Calculated properties

Ba3SeO6 (No. 148), substitutional cesium on the barium site (6-fold site), 1 of 9 replaced by r2SCAN meta-GGA (remark: doubtful) => substitution energy 5.14 eV
stannite-type Cu2HgSnSe4, substitutional cadmium on the copper site, 1 of 8 replaced by HSE06 hybrid DFT (remark: doubtful: it includes the strain energy of another functional's geometry) => substitution energy 0.12 eV
Cs2As3 (No. 69), substitutional silicon on the arsenic site (site 2 of 2), 1 of 18 replaced by r2SCAN meta-GGA => substitution energy 0.98 eV
CaMgPt2Al2 (No. 164), substitutional indium on the aluminum site, 1 of 12 replaced by r2SCAN meta-GGA => substitution energy 0.48 eV
MgCr4S8 (R-3m), Ti substituting for Cr (site 2 of 2), 1 in 8 by WC (remark: doubtful: it includes the strain energy of another functional's geometry) => substitution energy -2.17 eV
rock-salt ScSe (Fm-3m), Lu substituting for Sc, 1 in 16 by PET-OMAD-S (machine-learned potential) => substitution energy 0.60 eV
Mn3FeP2 (No. 6), substitutional copper on the iron site, 1 of 4 replaced by PET-OMat-S (machine-learned potential) => substitution energy 1.17 eV
ordered TaW0.5Mo0.5S4 (No. 187), substitutional antimony on the tungsten site, 1 of 4 replaced by r2SCAN+D3(BJ) => substitution energy 4.92 eV